Calculations on RaSr3Sn2 (space group Pmc21) with r2SCAN meta-GGA yield a radium electric field gradient (V_zz) of 15.2 ×10²¹ V/m² and a radium electric field gradient (EFG) asymmetry parameter of 0.30.